First-principles data

outward diffusion of N at the stepped Ru(10-15) surface (the most weakly bound atom of an adsorbed layer of 4.9 N atoms/nm² (5 per cell), with the others left on the surface, from its most stable site up to 2.15 Å deep to that on the surface) was studied in rev-vdW-DF2 + harmonic transition-state theory (remark: not checked against measurements; a lower route may have been missed), where its log10 of the rate constant in s⁻¹ (200 °C) equals 8.8, its log10 of the rate constant in s⁻¹ (300 °C) equals 9.5 and its log10 of the rate constant in s⁻¹ (400 °C) equals 10.1. outward diffusion of O at the Si-terminated C49-TiSi2(021) surface (axes a < c < b, 1.2 O atoms/nm², from its most stable site 2.37 to 4.73 Å deep to that up to 2.37 Å deep) was studied in RPBE + harmonic transition-state theory on rescaled rev-vdW-DF2 geometries and vibrations (remark: not checked against measurements; the real surface would probably be partly covered by its own adatoms), where its log10 of the rate constant in s⁻¹ (200 °C) equals 8.9, its log10 of the rate constant in s⁻¹ (300 °C) equals 9.7 and its log10 of the rate constant in s⁻¹ (400 °C) equals 10.2.